Computed values

Formula  Symmetry  Case  Method  Remark  Result
LuYO<sub>3</sub>  #156  -  DFT (PBE)  -  lowest optical phonon frequency at Γ (imaginary shown as negative) 116.4 1/cm; ε<sub>∞</sub> (isotropic average) 4.360; zero-frequency electronic refractive index (directional average) 2.088; n<sub>e</sub> − n<sub>o</sub> -0.043
SrPbTi<sub>2</sub>O<sub>6</sub>  #123  -0.5% equibiaxial strain in (001)  DFT (PBE)  -  volume 12 A^3/atom
Cd5ZnS3Se3  P3m1  -  PET-OMat-S (machine-learned potential)  -  C44 15.08 GPa; Poisson's ratio (Voigt–Reuss–Hill average) 0.350; isotropic aggregate V<sub>P</sub> 3.816 km/s; isotropic aggregate V<sub>S</sub> 1.834 km/s; Debye temperature from elastic constants 204.7 K
ZrTi3O8  Cm  at 10 GPa  DFT (r2SCAN)  doubtful  directionally averaged hole effective mass (harmonic mean) 3.449 mₑ